Calculations on the ionizing collision of an electron with a free RhCl(PF3)2 molecule producing Rh(PF3)2 + Cl⁺ + 2e with ωB97M-V//ωB97X-D3(BJ) (remark: not checked against measurements) yield a thermochemical threshold at 0 K of 16.63 eV. With r2SCAN-D4//ωB97X-D3(BJ), we obtain for the gas-phase DEA channel TiCl3(NSi2H6) + e⁻ → TiCl3 + NSi2H6⁻ (remark: not checked against measurements) a thermochemical threshold at 0 K of 0.97 eV. Calculations on the gas-phase dissociative ionization e⁻ + ZnMe(nBu) → ZnMe⁺ + nBu + 2 e⁻ with PBE0-D3(BJ)//ωB97X-D3(BJ) (remark: not checked against measurements) yield a thermochemical threshold at 0 K of 10.10 eV. With r2SCAN-D4//ωB97X-D3(BJ), we obtain for the gas-phase dissociative ionization e⁻ + thd → (CH3)3CC(O)CHCO + tBu⁺ + 2 e⁻ (parent molecule: the neutral radical of the 2,2,6,6-tetramethyl-3,5-heptanedionato ligand) (remark: not checked against measurements) a thermochemical threshold at 0 K of 7.48 eV. Calculations on dissociative electron capture by gaseous WCl2Br3 to give WClBr3⁻ and atomic chlorine with B2GP-PLYP-D3(BJ)//ωB97X-D3(BJ) (remark: not checked against measurements) yield a thermochemical threshold at 0 K of 0.68 eV. With r2SCAN-D4//ωB97X-D3(BJ), we obtain for dissociative electron capture by gaseous C2F5CN to give CF3CFCN⁻ and atomic fluorine (parent molecule: pentafluoropropionitrile) (remark: not checked against measurements) a thermochemical threshold at 0 K of 1.81 eV. With r2SCAN-D4//ωB97X-D3(BJ), we obtain for the ionizing collision of an electron with a free BH(CO) molecule producing B(CO) + H⁺ + 2e (remark: not checked against measurements) a thermochemical threshold at 0 K of 17.82 eV. Calculations on the gas-phase ion-pair formation e⁻ + SiMe2(OiPr) → SiMe(OiPr)⁺ + CH3⁻ + e⁻ with r2SCAN-D4//ωB97X-D3(BJ) (remark: not checked against measurements) yield a thermochemical threshold at 0 K of 9.86 eV. Calculations on the gas-phase ion-pair formation e⁻ + LuS → Lu⁺ + S⁻ + e⁻ with PBE0-D3(BJ)//ωB97X-D3(BJ) (remark: not checked against measurements) yield a thermochemical threshold at 0 K of 8.74 eV. Calculations on the gas-phase dissociative electron attachment e⁻ + InMeEt → InMe⁻ + C2H5 with r2SCAN-D4//ωB97X-D3(BJ) (remark: not checked against measurements) yield a thermochemical threshold at 0 K of 0.54 eV. Calculations on the gas-phase dissociative electron attachment e⁻ + SnMe(NH2)3 → SnMe(NH2)2 + NH2⁻ with B2GP-PLYP-D3(BJ)//ωB97X-D3(BJ) (remark: not checked against measurements) yield a thermochemical threshold at 0 K of 2.48 eV. Calculations on the gas-phase dissociative ionization e⁻ + AlMe2(OtBu) → AlMe(OtBu)⁺ + CH3 + 2 e⁻ with ωB97M-V//ωB97X-D3(BJ) (remark: not checked against measurements) yield a thermochemical threshold at 0 K of 9.70 eV. Calculations on the gas-phase ion-pair formation e⁻ + PdBr → Pd⁺ + Br⁻ + e⁻ with PBE0-D3(BJ)//ωB97X-D3(BJ) (remark: not checked against measurements; includes a large, rough spin-orbit shift) yield a thermochemical threshold at 0 K of 7.57 eV. Calculations on the gas-phase ion-pair formation e⁻ + GeH3(SiMe3) → GeH3⁻ + SiMe3⁺ + e⁻ with PBE0-D3(BJ)//ωB97X-D3(BJ) (remark: not checked against measurements) yield a thermochemical threshold at 0 K of 7.83 eV. Calculations on the gas-phase ion-pair formation e⁻ + CF3CH=CHF → CF3CHCH⁺ + F⁻ + e⁻ (parent molecule: (E)-1,3,3,3-tetrafluoropropene) with ωB97M-V//ωB97X-D3(BJ) (remark: not checked against measurements) yield a thermochemical threshold at 0 K of 11.19 eV. With r2SCAN-D4//ωB97X-D3(BJ), we obtain for the gas-phase dissociative ionization e⁻ + SiF(OMe) → Si(OMe)⁺ + F + 2 e⁻ (remark: not checked against measurements) a thermochemical threshold at 0 K of 12.79 eV. Calculations on the gas-phase dissociative electron attachment e⁻ + As(vinyl)2 → As(vinyl) + C2H3⁻ with CCSD(T)//ωB97X-D3(BJ) (remark: not checked against measurements) yield a thermochemical threshold at 0 K of 2.36 eV. Calculations on the gas-phase dissociative ionization e⁻ + AlMe(NMe3) → AlMe + NMe3⁺ + 2 e⁻ with B2GP-PLYP-D3(BJ)//ωB97X-D3(BJ) (remark: not checked against measurements) yield a thermochemical threshold at 0 K of 8.26 eV. Calculations on the gas-phase ion-pair formation e⁻ + TaCl4(OtBu) → TaCl3(OtBu)⁺ + Cl⁻ + e⁻ with ωB97M-V//ωB97X-D3(BJ) (remark: not checked against measurements) yield a thermochemical threshold at 0 K of 6.54 eV. Calculations on the gas-phase dissociative ionization e⁻ + Ni(MeCp)(OH) → Ni(OH)⁺ + MeCp + 2 e⁻ with PBE0-D3(BJ)//ωB97X-D3(BJ) (remark: not checked against measurements) yield a thermochemical threshold at 0 K of 11.72 eV. Calculations on the electron-induced dipolar dissociation of gaseous Al(GeH3)Cl2 into Cl⁻ and Al(GeH3)Cl⁺ with r2SCAN-D4//ωB97X-D3(BJ) (remark: not checked against measurements) yield a thermochemical threshold at 0 K of 8.28 eV. Calculations on the gas-phase dissociative ionization e⁻ + Si(OMe)3(OEt) → Si(OMe)3 + OEt⁺ (rearranged) + 2 e⁻ with B2GP-PLYP-D3(BJ)//ωB97X-D3(BJ) (remark: not checked against measurements) yield a thermochemical threshold at 0 K of 11.60 eV. With ωB97M-V//ωB97X-D3(BJ), we obtain for the gas-phase electron-impact dissociative ionization BF + e⁻ → B⁺ + F + 2e⁻ (remark: not checked against measurements) a thermochemical threshold at 0 K of 16.13 eV. Calculations on the gas-phase ion-pair formation e⁻ + BBr3(OMe2) → BBr2(OMe2)⁺ + Br⁻ + e⁻ with B2GP-PLYP-D3(BJ)//ωB97X-D3(BJ) (remark: not checked against measurements) yield a thermochemical threshold at 0 K of 6.05 eV. Calculations on the gas-phase dissociative electron attachment e⁻ + GeF2Br2 → GeF2Br⁻ + Br with r2SCAN-D4//ωB97X-D3(BJ) (remark: not checked against measurements) yield a thermochemical threshold at 0 K of -0.44 eV. Calculations on the gas-phase dissociative ionization e⁻ + Zn(OiPr) → Zn⁺ + OiPr + 2 e⁻ with B2GP-PLYP-D3(BJ)//ωB97X-D3(BJ) (remark: not checked against measurements) yield a thermochemical threshold at 0 K of 10.62 eV. Calculations on the gas-phase dissociative ionization e⁻ + Zr(NMe2)(OH)3 → Zr(OH)3 + NMe2⁺ + 2 e⁻ with r2SCAN-D4//ωB97X-D3(BJ) (remark: not checked against measurements; a ground state's spin is unsure; the ion is taken intact, though it has a lower isomer) yield a thermochemical threshold at 0 K of 12.07 eV. Calculations on the electron-induced dipolar dissociation of gaseous TaH2Cl into Cl⁻ and TaH2⁺ with CCSD(T)//ωB97X-D3(BJ) (remark: not checked against measurements) yield a thermochemical threshold at 0 K of 9.08 eV. With B2GP-PLYP-D3(BJ)//ωB97X-D3(BJ), we obtain for Cl⁻ loss from gaseous GeCl4(py) upon electron attachment to leave GeCl3(py) (py: pyridine) (remark: not checked against measurements) a thermochemical threshold at 0 K of -0.21 eV. Calculations on the gas-phase dissociative electron attachment e⁻ + AuMe(CNMe) → AuMe⁻ + CNMe (CNMe: methyl isocyanide) with ωB97M-V//ωB97X-D3(BJ) (remark: not checked against measurements) yield a thermochemical threshold at 0 K of 1.25 eV. With B2GP-PLYP-D3(BJ)//ωB97X-D3(BJ), we obtain for the gas-phase ion-pair formation e⁻ + Zr(tBu)Cl3 → ZrCl3⁻ + tBu⁺ + e⁻ (remark: not checked against measurements; a ground state's spin is unsure; spin-contaminated) a thermochemical threshold at 0 K of 8.16 eV. Calculations on the gas-phase dissociative ionization e⁻ + i-C3F7I → CF3CFI⁺ + CF3 + 2 e⁻ (parent molecule: heptafluoro-2-iodopropane) with ωB97M-V//ωB97X-D3(BJ) yield a thermochemical threshold at 0 K of 12.38 eV.